With r²SCAN, we obtain for a Zn atom (bonded to 4 O; 3.95 Å from the defect) at an O vacancy holding two H (charge 0; as two H on metals; the missing O was bonded to 2 Ga and 2 Zn; nearest metals Ga at 1.8 Å, Zn at 2.1 Å, Ga at 2.7 Å, Zn at 2.7 Å and Zn at 3.6 Å) in amorphous InGaZnO4 with a low mass density of 5.24 g cm⁻³ (remark: such values missed their lab check; a learned potential made the glass; includes a lasting rearrangement of the glass) a ⁶⁷Zn quadrupolar coupling constant C_Q of -23.6 MHz and a ηQ of 0.86.